Ru (0001), bare, MoO2Cl2 adsorbed on a full inhibitor layer of butylphosphonic acid (bound by BuPO3H2 → PC4H10O3* + ½ H2; 5.7 per nm²), less one molecule per cell,, 1.57 nm² cell
functional: r2SCAN+rVV10
remark: the reference layer relaxed to a lower form
shortest distance from the molecule's Mo to an inhibitor's O: 2.21 Å
shortest distance from the molecule's O to the surface's Ru: 1.98 Å
height of the precursor's Mo above the undisturbed layer's top heavy atom: -5.9 Å
net Bader charge of the adsorbed molecule: -0.72 e

gaseous CrF5⁺, singlet, in loosely held pieces, cation of: chromium pentafluoride
functional: ωB97X-D3(BJ)
remark: a ground state's spin is unsure
Hirshfeld charge on the Cr atom: 1.08 e
least positive Hirshfeld charge on one F atom: -0.05 e
most positive Hirshfeld charge on one F atom: 0.11 e